| formula | symmetry | case | theory | remark | result | measured |
|---|---|---|---|---|---|---|
| Ni4Si3Ge | Pm | -1.5% biaxial strain in the (010) plane | GFN1-xTB (tight binding) | doubtful: it relaxed to a cell whose proportions differ from the given one's by over 8% | energy relative to the unstrained cell 2.445 meV/atom; mean in-plane stress, positive in tension -1.752 GPa | - |
| ScGe2SbS5 | - | ultrathin sheet, +2% uniaxial strain along a shortest lattice vector | hybrid DFT (HSE06) | - | calculated smallest direct gap 1.179 eV | - |
| Cs3TmFe2O6 | Pnnm, orthorhombic | - | PBE+U | - | lattice constant a 7.599 Å; lattice constant b 10.64 Å; lattice constant c 6.310 Å | - |
| Ba2Sc4HfZrO12 | Pm, monoclinic | at 8 GPa | DFT-PBEsol | - | lattice constant a 5.325 Å; lattice constant b 8.077 Å; lattice constant c 5.577 Å; density 6.343 g/cm³; mean distance to the nearest neighbour 2.098 Å; shortest distance from Ba to its first shell of neighbours 2.458 Å | - |
| Al3PAsBi | Imm2, orthorhombic | - | DFT (LDA) | doubtful | electron effective mass 0.14 m_e | - |
| NiMoAl10 | P312, trigonal | -1% biaxial strain in the (0001) plane | rSCAN | - | density of states within about 0.4 eV of the Fermi level 0.471 states/eV per atom | - |
| ordered In0.5Al0.5N | P3m1, trigonal | -1% biaxial strain in the (0001) plane | HSEsol | - | calculated band gap 1.87 eV | In0.5Al0.5N (alloy, wurtzite, P63mc): optical gap 2.56 eV (film, sputtered on sapphire, degenerate n-type 10^20-10^21 cm-3, Burstein-Moss shifted) |
| CrMoN2 | Pmm2, orthorhombic | +2% biaxial strain in the (001) plane, other dimensions held | DFT-PBE | - | mean distance to the nearest neighbour 2.122 Å; shortest distance from Cr to its first shell of neighbours 2.110 Å; longest distance from Cr to its first shell of neighbours 2.126 Å | - |
| TiN (titanium mononitride) | - | on the lattice of ZrN | RPBE+SOC | - | bulk modulus 79 GPa | unstrained TiN (rock-salt, Fm-3m): bulk modulus 318 GPa |
| ordered Zr0.5Ti0.5Si | Pmc2_1, orthorhombic | - | PET-OMat-S (machine-learned potential) | - | volume 16.5 Å³/atom | - |
| WReS6 | P4/m, tetragonal | - | r2SCAN+rVV10 | - | volume 20.4 Å³/atom | - |
| AlN (aluminum nitride) | - | +0.75% biaxial strain in the (0001) plane | DFT (r2SCAN) | - | lowest optical phonon at the zone centre (negative if imaginary) 252.2 cm⁻¹; mean electronic relative permittivity 4.217; long-wavelength refractive index (mean over directions) 2.054; birefringence (extraordinary less ordinary index) 0.043 | unstrained AlN (P63mc): electronic permittivity 4.6; unstrained AlN (wurtzite, P63mc): refractive index 2.2 (300 K) |